Simulation summary

TaNiAl2 (P4/mmm), (110) surface, 8.0 Å film | HSE03+SOC | computed band gap E_g 0.0 eV
YNb2B6 (P6/mmm), (10-10) surface, 14.1 Å film | GGA-PBEsol | computed band gap E_g 0.0 eV
(10-10) trigonal YScPd2Ga2 surface (#164), 11.4 Å thick film | GGA-PBEsol | computed band gap E_g 0.0 eV
(100) monoclinic In3P2As surface (#5), 6.3 Å thick film | PBEsol+D3 | computed band gap E_g 0.7 eV